Q: What does DFT-LDA give for Bi2Ga2Au5Ni in P3m1?
A: The DOS within ~0.2 eV of E_F is 0.401 states/eV per atom.

Q: What does PBEsol+SOC give for AlMn4W in F-43m?
A: The DOS within ~0.2 eV of E_F is 1.354 states/eV per atom and the largest magnitude of the atomic orbital moment μ_L is 0.006 Bohr magnetons.

Task: estimate the DFT (r2SCAN) result for MgMnNb6 in Pm-3 (-1.6% uniaxial strain along [111]) (remark: doubtful: the average over energy may be far from the value at the Fermi level itself, and can even change the other way).
Answer: DOS within ~0.2 eV of E_F 0.704 states/eV per atom

Task: estimate the hybrid DFT (HSE06) result for AlLiAg2Sc4 in R-3m.
Answer: DOS within ~0.2 eV of E_F 0.640 states/eV per atom, ν_H 0.268, longitudinal wave speed c_L in a polycrystal 5.258 km/s, polycrystalline shear wave velocity 2.960 km/s and θ_D from the mean sound velocity 360.1 K